{"compound": "low-density a-InGaZnO4 model with ρ = 5.24 g·cm⁻³", "system": "O atom (bonded to 1 In, 1 Ga and 1 Zn; 3.58 Å from the defect) at interstitial H (charge -1; as a hydroxyl; nearest metals Ga at 2.4 Å, Zn at 2.5 Å, Zn at 2.5 Å, In at 2.6 Å and In at 3.1 Å)", "method": "LAK on r2SCAN geometries", "remark": "such values missed their lab check; a learned potential made the glass; metals trap two of the electrons, and in HSE06 such forms are almost never as stable as charge +1; includes a lasting rearrangement of the glass", "nuclear quadrupole coupling constant C_Q of ¹⁷O [MHz]": 3.50}